DFT results

At the r²SCAN+rVV10 level, monoclinic C2H5BrN6PbS (P21/c, No. 14) shows an E_form of -0.10 eV per atom. According to r²SCAN+U, monoclinic Mn2O(PO4) (C2/c, No. 15) has an E_form of -2.32 eV per atom. At the r2SCAN level, monoclinic MoNi2Rh6 (C2/m, No. 12) shows an E_form of -0.08 eV per atom. According to r2SCAN, tetragonal LaPdCuGa2 (P4/nmm, No. 129) has an E_form of -0.67 eV per atom.